1. double perovskite NbScBa2O6: SevenNet-0+D3(BJ) (machine-learned potential) energy of formation -3.20 eV per atom